{"compound": "interstitial O in a stack of amorphous HfO2 between TiN(001) electrodes with 5.2 more O per nm²", "system": "2.3 Å inside the electrode from interface 1, 8.6×10¹³ per cm²", "method": "r²SCAN", "remark": "one site in one model; the defect moves or rebonds away from this site", "length of the O atom's shortest bond, to Ti [Å]": 2.08, "Bader charge of the O atom [e]": -1.41}